Computed values

With HSE06 hybrid DFT, we obtain for Lu$_2$Hf$_2$O$_7$ pyrochlore a calculated band gap of 4.23 eV.
With r2SCAN meta-GGA, we obtain for Sr$_2$Ag$_2$AsPO$_8$ (Amm2) a calculated band gap of 2.15 eV.